Simulation summary

r2SCAN run on Sc3PdGa3Ge2 (P-62m) finished: bulk modulus = 102 GPa
r2SCAN run on BaZrSi3O9 (P-6c2) finished: bulk modulus = 109 GPa
r2SCAN run on Ba3HfSn2O9 (P-3m1) finished: bulk modulus = 163 GPa
r²SCAN+U run on InCrAsO6 (P42nm) finished: bulk modulus = 220 GPa
r2SCAN run on Ca2MgPt4Si3 (P-4m2) finished: bulk modulus = 124 GPa
r2SCAN run on V2RhPt (Cmmm) finished: bulk modulus = 222 GPa
r²SCAN+rVV10 run on Ag2Ga2Te3S (C2) finished: bulk modulus = 49 GPa
r²SCAN+rVV10 run on Ca3SnSe4 (P4/mmm) finished: bulk modulus = 54 GPa